With GGA-PBE, we obtain for trigonal Cd2SSe in No. 156 (+2.4% isotropic strain within the (10-10) plane) a cell volume per atom of 28.6 Å³ per atom.